Q: What does LAK give for PtPdFe2 in C2/m?
A: The total magnetic moment per atom is 1.66 μB per atom.

Task: estimate the PBEsol result for trigonal PdNi in P-3m1 ((0001)-plane biaxial strain: -2%).
Answer: total magnetic moment per atom 0.47 μB per atom

Task: estimate the r2SCAN result for Fe2CoPt in Amm2 (-1.5% uniaxial strain along [001]).
Answer: total magnetic moment per atom 2.03 μB per atom

Q: What does MS2 give for monoclinic Mn3FeSb4 in P2/m?
A: The total magnetic moment per atom is 1.50 μB per atom.